Simulation summary

We ran r2SCAN on diffusion of the substitutional Cl–Al-vacancy pair along the Σ3 (111)[11̄0] STGB of CsCl-type IrAl (remark: not checked against measurements) and found that its segregation energy relative to the same defect in bulk IrAl (negative = favourable) is -0.14 eV.